Computed values

Crystal; Space group; Case; Method; Result
RhAgP2O8; C2/m; +3% biaxial strain in the (001) plane, other dimensions held; r2SCAN; "degree of spin polarisation around E_F -22.39 %; maximum local spin moment 0.510 Bohr magnetons; strain energy per atom 13.88 meV/atom; avg. in-plane stress (+ = tension) 6.407 GPa"
Mg2Zn3O5 (magnesium zinc oxide); Imm2; -4.5% biaxial strain in the (001) plane, other dimensions held; PBEsol; "strain energy per atom 48.49 meV/atom; avg. in-plane stress (+ = tension) -15.67 GPa"